Calculated properties

CoTaO4 (I41md) by r²SCAN -> net moment 0.0 μB/atom
Ge$_{3}$Mg$_{2}$O$_{8}$ (P4$_{3}$32) by r²SCAN -> shear modulus 63 GPa, Young's modulus 167 GPa
BeCdTe$_{2}$ (I$\bar{4}$2d) by r²SCAN+rVV10 -> calculated band gap 2.3 eV
Hg$_{2}$Se$_{4}$Si (I$\bar{4}$) by r²SCAN -> net moment 0.0 μB/atom
GaTi4Ge2SbO16 (Pmma) by HSE -> calculated band gap 3.0 eV
Be$_{2}$GaN$_{4}$P (Pmn2$_{1}$) by r²SCAN -> bulk modulus 226 GPa
ordered LaGa$_{0.5}$Al$_{0.5}$N$_{2}$ (Pbca) by r²SCAN -> net moment 0.0 μB/atom
CaO$_{8}$Pa$_{2}$Th (P4/mmm) by r²SCAN -> density 8.92 g/cm³, cohesive energy 7.55 eV/atom
B$_{3}$MgSc (R$\bar{3}$m) by r²SCAN+rVV10 -> net moment 0.0 μB/atom
BiN$_{12}$Ni$_{11}$TiZr$_{35}$ (Pmm2) by r²SCAN -> density 7.23 g/cm³, energy above competing phases 28 meV/atom, cohesive energy 6.27 eV/atom, states at Fermi level 0.57 per eV per atom
S$_{3}$V$_{2}$ (P6$_{3}$22) by r²SCAN -> volume 16 Å³/atom
LiTaW3Se2S6 (P63/mmc), face: (0 0 1) by r²SCAN -> mean surface energy of the equilibrium shape 0.42 J/m², flatness of the equilibrium shape 6.33, elongation of the equilibrium shape 1, formation energy of a 5 nm particle -0.906 eV per atom
BiGaO$_{6}$W (P31c), substitutional N on the O site by r²SCAN, against HSE06's band edges -> defect's donor level, below the conduction-band bottom 2.37 eV, dopant acceptor level above the valence-band top 0.93 eV, defect's deepest level, from the nearer band edge 0.93 eV
Hf2Zr4Pb2SnC4 (P3m1) by r²SCAN -> density 9.61 g/cm³, energy above competing phases 35 meV/atom, cohesive energy 6.57 eV/atom, states at Fermi level 0.27 per eV per atom
(101) AsBrZn$_{2}$ surface (I$\bar{4}$2d) by r²SCAN+rVV10 -> surface energy 0.4 J/m2
KSe$_{6}$Zr$_{5}$ (P$\bar{6}$m2) by GGA-PBEsol -> energy of formation -1.4 eV/atom
BBi$_{2}$Hf$_{3}$Ti$_{3}$ (P$\bar{6}$2m) by r²SCAN -> largest atomic moment 0.67 μB, magnetisation 0.00 T, size of the spin polarisation at Fermi level 0.00 %, lead of parallel spins over the best other order -10.8 meV per magnetic atom
F$_{2}$IrLa$_{4}$P$_{2}$ (R$\bar{3}$m) by r²SCAN -> surface energy of the lowest termination of the easiest face 0.28 J/m², work function of the lowest termination of the easiest face 2.54 eV
CaAgMo2O8 (C2), element: O by r²SCAN+U -> energy of a vacancy of O in a face -0.18 eV
Be$_{2}$Co$_{3}$Si (P$\bar{3}$m1) by r²SCAN -> energy of formation -0.4 eV/atom
Hf$_{2}$KN$_{3}$ (P$\bar{3}$m1) by HSE -> calculated least direct gap 3.56 eV, calculated band gap with spin-orbit coupling 2.70 eV
B$_{2}$O$_{6}$PdZn (P2$_{1}$/c) by r²SCAN+rVV10 -> density 5.30 g/cm³, energy above competing phases 45 meV/atom, cohesive energy 5.36 eV/atom
BaLaLuO$_{3}$RuSi (P4/nmm) by r²SCAN -> bulk modulus 120 GPa
AsCa$_{2}$Ge$_{2}$LaMg$_{2}$O$_{12}$ (I4$_{1}$/acd) by HSE -> calculated least direct gap 4.99 eV
O$_{7}$Si$_{2}$Te (Pa$\bar{3}$) by r²SCAN -> volume 13 Å³/atom
Ga$_{2}$GeMgP$_{4}$ (I$\bar{4}$) by r²SCAN -> electronic permittivity by r2SCAN 9.18
Pm$_{5}$Si$_{3}$ (I4/mcm) by r²SCAN -> volume 26 Å³/atom
FeSbTi (P4$_{2}$/mmc) by r²SCAN (remark: the magnetic order is undecided) -> net moment 0.3 μB/atom
Ga$_{4}$Pt$_{5}$Y$_{2}$ (P$\bar{3}$m1), temperature: 1200 by PET-MAD corrected by r²SCAN, by classical dynamics -> mean linear thermal expansion from 300 K to 1200 K in dynamics under a potential corrected by DFT 13.7 10⁻⁶/K
AsCoO$_{3}$Sr$_{2}$V (P4/nmm) by r²SCAN (remark: the magnetic order is undecided) -> net moment 0.0 μB/atom
Al$_{15}$Ir$_{16}$Zn (Fm$\bar{3}$m) by r²SCAN -> net moment 0.0 μB/atom
Nb$_{4}$Sr$_{3}$Zn$_{10}$ (P$\bar{6}$m2) by r²SCAN+rVV10 (remark: the magnetic order is undecided) -> net moment 0.0 μB/atom